{"compound": "w-Al0.250Ga0.750N with a 180° domain wall on (11-20)", "system": "a-plane (armchair) inversion domain boundary, one random occupation of 240 lattice sites", "method": "LDA on r²SCAN+rVV10 geometries", "remark": "not checked against measurements", "σ_DW [mJ/m²]": 375, "mean barrier for sideways motion of the flat domain wall by one step [mJ/m²]": 334}
{"compound": "gaseous Ru(CO)4(NMe3)", "system": "name: tetracarbonyl(trimethylamine)ruthenium", "method": "ωB97M-V//ωB97X-D3(BJ)", "remark": "not checked against measurements", "vertical ionization potential [eV]": 7.54, "adiabatic IE [eV]": 6.53, "adiabatic electron affinity EA_ad (anion fragments into a weakly bound complex) [eV]": 0.85, "anion vertical detachment energy (anion consists of loosely bound fragments) [eV]": 2.42}
{"compound": "quartz (SiO2)", "space_group": "P3221", "system": "Ir at the Si position", "method": "hybrid DFT (HSE06)", "shortest Ir–O separation, defect charge -4 [Å]": 2.09, "Ir displacement from the ideal lattice site, charge state -4 [Å]": 1.13}
{"compound": "WOCl4 adsorbed on the bare (111) facet of Ir", "system": "coverage 0.98 per nm², reacted: split into WOCl3 (on Ir) and Cl (on Ir), 1 W-Cl bond opened", "method": "rev-vdW-DF2", "remark": "the same calculation in r2SCAN+rVV10 missed its lab check; other products may be lower", "reactive chemisorption energy, gas-phase reference (negative = exothermic) [eV]": -2.71}
{"compound": "amorphous InGaZnO4 generated with a cooling rate of 3 K/ps", "system": "O atom (bonded to 1 In, 1 Ga and 1 Zn; 2.81 Å from the defect) at interstitial H (charge +1; as a hydroxyl; nearest metals Zn at 2.3 Å, Ga at 2.4 Å, Zn at 2.4 Å, In at 2.6 Å and Zn at 2.7 Å)", "method": "DFT (r2SCAN)", "remark": "such values missed their lab check; a learned potential made the glass", "¹⁷O NMR quadrupolar coupling parameter C_Q [MHz]": 4.10, "electric field gradient asymmetry parameter": 0.04}
{"compound": "dissociation of adsorbed SiF2N(CH3)2 into adsorbed N(CH3)2 and SiF2 on Si-terminated C49 TiSi2(021) (lattice parameters a < c < b)", "method": "optB88-vdW//rev-vdW-DF2", "remark": "the same calculation in rev-vdW-DF2 missed its lab check", "barrier height from the adsorbed reactant to the transition state [eV]": 0.75}
{"compound": "ZrO2:Te (Pca2₁, Te on 6.25% of cation sites)", "system": "zero stress, single Zr30Te2O64 SQS cell, homogeneous polarization switching with polar and spacer layers interchanged", "method": "DFT-PBEsol", "remark": "the same calculation in r2SCAN+rVV10 missed its lab check; the saddle didn't fully converge; another path to the same state is lower; real films switch at far lower fields", "intrinsic switching field from the maximum slope of the energy path, forward [MV/cm]": 15.9, "intrinsic E_c from the steepest slope of the path (backward) [MV/cm]": 16.0}
{"compound": "isolated Cu⁰–Nb⁰ atom pair", "system": "head-on impact, CM-frame energies, lowest electronic state obtained", "method": "scalar-relativistic LDA", "remark": "not checked against measurements", "r_min(E = 1 eV) [Å]": 1.731, "r_min(E = 3 eV) [Å]": 1.642, "r_min(E = 10 eV) [Å]": 1.471, "r_min(E = 30 eV) [Å]": 1.268, "r_min(E = 100 eV) [Å]": 1.025, "r_min(E = 300 eV) [Å]": 0.807}
{"compound": "polar o-Hf0.5Zr0.5O2 co-doped on the cation sublattice with In (12.5%) and Nb (12.5%)", "system": "fully relaxed Hf12Zr12In4Nb4O64 supercell, one special quasi-random structure", "method": "hybrid DFT (HSE06)", "mean strain-clamped static permittivity, electronic plus ionic": 25.1, "static dielectric tensor component ε_11 at fixed strain, with 1 along the long axis a": 20.7, "static dielectric constant along b at fixed strain": 27.4, "static dielectric tensor component ε_33 at fixed strain, with 3 along the polar axis c": 27.1}
{"compound": "V2AlC", "space_group": "P63/mmc", "system": "H bound to the V vacancy, H coordinated by 3 V, one Al displaced from its lattice site onto the V sublattice", "method": "DFT (r2SCAN)", "remark": "rough, from a coarse k-mesh", "Ω_rel [Å^3]": 0.4}
{"compound": "monoclinic HfO2", "space_group": "P21/c", "system": "interstitial H next to interstitial O, in its lowest form at each charge", "method": "DD-r²SCAN", "remark": "not checked against measurements", "(1+/1-) transition level above the valence band [eV]": 2.45, "pressure coefficient of ε(+1/-1) − E_V [meV/GPa]": 11, "pressure dependence of the (+1/-1) level depth below E_C, d(E_C − E_T)/dP [meV/GPa]": -3}
{"compound": "W", "space_group": "Im-3m", "system": "tensile loading in the [221] direction, uniaxial stress state", "method": "DFT-PBEsol", "true stress in tension at 30% strain [GPa]": 40.5}
{"compound": "Hf4CuP", "space_group": "P4/mcc", "system": "structure optimized with r2SCAN", "method": "DFT-PBEsol", "resistivity–mean free path product for transport along a, constant-λ approximation [×10⁻¹⁶ Ω m²]": 18.2, "c-axis ρ₀λ figure of merit in the constant-mean-free-path approximation [×10⁻¹⁶ Ω m²]": 12.2, "ratio λ/⟨σ⟩ of mean free path to direction-averaged conductivity (constant λ) [×10⁻¹⁶ Ω m²]": 15.7}
{"compound": "isolated Cu adatom at the A step of stepped Al(111) (square microfacet)", "method": "RPBE", "remark": "the same calculation in r2SCAN+rVV10 missed its lab check on metal adatoms", "E_ad at the lower side of the step edge (isolated-atom reference, negative = stable) [eV]": -3.190}
{"compound": "BN", "space_group": "F-43m", "system": "C on N's site next to a vacancy of N, in its lowest form at each charge", "method": "hybrid DFT (HSE06)", "remark": "not checked against measurements", "ΔV_rel (q = +1, E_F = E_V) [Å^3]": 3.6, "defect relaxation volume in charge state +1 at E_F = E_CBM [Å^3]": 4.1, "minimum dE_f/dε over defect orientations for biaxial tensile strain in the (001) plane, q = +1, E_F at the VBM [meV/%]": -161, "biaxial strain coefficient of the defect formation energy ((001) plane, tensile positive), highest value over all orientations, charge state +1, Fermi energy at the valence-band edge [meV/%]": -105, "strain sensitivity of the defect formation energy under [110] uniaxial tensile stress, signed minimum over orientations (q = +1, Fermi level at VBM) [meV/%]": -83, "max. dE_f/dε over orientations (uniaxial stress ∥ [110], tensile ε > 0, q = +1, E_F = E_VBM) [meV/%]": -38}
{"compound": "reaction Co(iPr-dad)* → Co* + iPr-dad* on Si-terminated CoSi2(111)", "system": "iPr-dad: 1,4-diisopropyl-1,4-diazabutadiene", "method": "harmonic transition-state theory on r²SCAN+rVV10//rev-vdW-DF2", "remark": "the same calculation in rev-vdW-DF2 missed its lab check on barriers; the saddle has no imaginary mode on a rigid slab; the surface itself rearranges; a much lower path may exist; DFT didn't follow the whole path", "log10 of the rate constant of the forward reaction in s⁻¹ at 200 °C": -4.9, "log10 of the rate constant of the forward reaction in s⁻¹ at 300 °C": -1.8, "log10 of the rate constant of the forward reaction in s⁻¹ at 400 °C": 0.4, "300 °C reverse rate constant per site at unit coverages, log10(k/s⁻¹)": -4.0}